isolated Ru adatom on Cu(100) under 1.5% biaxial compressive strain
functional: transition-state theory on RPBE with r2SCAN+rVV10's prefactor
remark: not checked against measurements; the prefactor is assumed, and may be tenfold off
single-path rate of place exchange between adatom and surface atom at 25 °C: 1.2 s⁻¹
single-path rate of place exchange between adatom and surface atom at 100 °C: 380 s⁻¹
single-path rate of place exchange between adatom and surface atom at 250 °C: 280000 s⁻¹
single-path rate of place exchange between adatom and surface atom at 400 °C: 1.1e+07 s⁻¹